With rev-vdW-DF2, we obtain for HCOOH* → HCO* + OH* on molybdenum(321) with a preadsorbed acac layer of 1.8 acac per nm² (1.67 nm² cell, acac: acetylacetonate) (remark: the layer has a lower arrangement that the search missed) a TS C···O distance (bond cleavage) of 1.86 Å, an imaginary frequency of the transition state (magnitude, rigid slab) of 402 1/cm, a q_ads(TS), net Bader charge of -1.22 e and a ZPE correction to Ea,fwd of -0.07 eV.
With HSE06-D3(BJ)//r2SCAN+rVV10, we obtain for the ligand transfer F* + AlCl(CH3)2 → Cl* + AlF(CH3)2, which hands Cl to a top Sc atom (originally bonded to 5 F; already with 1 Cl in place of as many F) on fivefold-coordinated site on ScF₃(100) (surface unit cell of 1.62 nm²) (remark: not checked against measurements) an energy of the lowest-energy bound state located relative to the separated reactants of -2.42 eV.
With r2SCAN ΔSCF on HSE06 geometries, we obtain for a Ga atom (bonded to 3 N at 1.95 to 2.00 Å; 1.9 Å from the defect's centre; 0.9 Å into the GaN from the interface at the Ga face (0001) of GaN) at an N vacancy (charge 0; spin moment 1 μB; 1.6 Å into the GaN from the interface at the Ga face (0001) of GaN) in a stack of coherent epitaxial film of Al₀.₂₅Ga₀.₇₅N on the (0001) surface of GaN (remark: atoms' shifts narrowly missed their lab check; one small model of the interface; the alloy is an ordered stand-in; the mean of any spin-split line) a Ga 2p core-level shift (CLS) referenced to the same atom in the defect-free cell of -0.25 eV.
Calculations on the decomposition Si₃H₈* → SiH₃SiH₂SiH₂* + H* over MnP-structured RhSi (011), Si termination, axes b < a < c with optB88-vdW//rev-vdW-DF2 (remark: the same calculation in rev-vdW-DF2 missed its lab check; it probably has a faster way to split) yield an activation energy from the adsorbed reactant of 0.01 eV and an ETS relative to the gas-phase reactant of -0.87 eV.
Calculations on an In atom (bonded to 6 O; 2.71 Å from the defect) at interstitial H (charge +1; as a hydroxyl; nearest metals In at 2.6 Å, In at 2.7 Å, In at 2.7 Å, Zn at 2.8 Å and In at 2.9 Å) in amorphous oxide of In and Zn in the atomic ratio 2:1 with r²SCAN (remark: not checked against measurements; a learned potential made the glass; includes a lasting rearrangement of the glass; without the cell's charged background, about 0.2 eV higher per unit of positive charge; with the core hole its sign may differ) yield an In 1s binding energy shift in the initial-state approximation, relative to the In mean in the pristine film of -0.26 eV and a ΔEB(In 1s, initial state) with respect to the same site in the defect-free cell of 0.05 eV.
Calculations on the reaction CHCHC(CC)CC* → CCHC(CC)CC* + H* on Al/Ru-terminated RuAl(110) with rev-vdW-DF2 yield a TS C···H distance (bond cleavage) of 1.54 Å, an imaginary frequency of the transition state (magnitude, rigid slab) of 715 1/cm, a q_ads(TS), net Bader charge of -2.36 e and a ZPE correction to Ea,fwd of -0.13 eV.
With HSE06, we obtain for Ga-site Mg complexed with Ga-site Mg (MgGa–MgGa) in β-Ga₂O₃ (space group C2/m, #12) (charge 0, spin 1, on the Ga site with 4 O at a mean 1.84 Å and the Ga site with 6 O at a mean 2.00 Å, about C1 symmetry, nucleus: O with 3 Ga at 1.86 to 2.00 Å, 2.48 Å from the atom with the most spin) a ¹⁷O isotropic hyperfine coupling constant of -18.3 MHz, an electron–nuclear dipolar coupling constant T for ¹⁷O (A∥ = A_iso + 2T) of -13.1 MHz, a ¹⁷O NQCC of 2.97 MHz, an EFG asymmetry parameter η of 0.05, an atomic spin population (Voronoi partitioning) of 0.150 electrons and a s-orbital spin population in the atom's PAW sphere of 0.006 electrons.
With r²SCAN, we obtain for Si-site Re (ReSi) in hexagonal Pd₂Si (space group P6̄2m, #189) (most stable of the symmetry-inequivalent sites) a Re Bader charge of 0.15 e, a local magnetic moment on Re of 0.89 Bohr magnetons, a relaxation volume of 8.9 Å^3, a shortest Re-Si interatomic distance of 2.39 Å and a shortest Re-Pd interatomic distance of 2.55 Å.
With PBEsol ΔSCF on r2SCAN+rVV10 geometries, we obtain for a Ga atom (in C2H6GaN; bonded to N, and to 2 O of the surface) of the adsorbed product of the step O-Ga(NMe2)2* + H → O-Ga(NMe2)* + HNMe2 (earlier: Ga(NMe2)3 monomer binds at O-H and loses NMe2 as HNMe2) on α-cristobalite SiO₂ (101) with silanol number αOH = 4.9 nm⁻² (single silanols) (areal coverage of 0.61 per square nanometer) (remark: its lab check passed, but had no case like this; its calibration, in a metal, may not carry over; the product may have lower forms; about the mean of a spin-split line) a binding energy Eb of the gallium 2p3/2 level with respect to the vacuum level of the surface without adsorbates (calibrated to one measured line) of 1123.18 eV.
Calculations on cleavage of SiH₂Cl₂* into SiHCl₂* + H* on a TaSi₂(101̄2) slab terminated by Si and pre-covered by 3.9 N(CH₃)₂ per nm² (1.53 nm² surface supercell) with rev-vdW-DF2 (remark: this method missed its lab check on clean surfaces' barriers; the layer rearranges into a higher form than its reference, and a lower one may exist; the surface itself rearranges; getting through the layer probably has a higher barrier) yield an ETS − E(separately adsorbed products) of 0.38 eV.
With r2SCAN on r2SCAN+rVV10 geometries, we obtain for Te-doped 2H-WSe₂ (P63/mmc) with 1% of Se sites substituted (3.2×10²⁰ cm⁻³) (bulk layered structure, periodically repeated neutral impurities, r2SCAN+rVV10 lattice of the pure host, spin-orbit coupling not included) (remark: not checked against measurements) a cell volume times rms matrix element of the dopant potential between conduction states separated by 0.76 Å⁻¹ and lying 0.01 eV from the band edge of 6 eV Å³.
With PBE0-D3(BJ) on r2SCAN+rVV10 geometries, we obtain for the reaction P-O + CH3OH → P-OCH3 + H-O of one molecule with one P-O bond in phosphosilicate glass with one P to eight Si (modelled as Si32P4O74) (at one 1.56 Å bond picked as typical, with the attacked P bonded to 4 O, and the leaving O to 1 P and 1 Si at an angle of 124° to the bond) (remark: the glass is a bond-switching model) a calculated supercell bandgap at the Γ point prior to insertion of the molecule of 7.93 eV and a calculated HOMO–LUMO gap of the reactant-complex cell at Γ of 6.96 eV.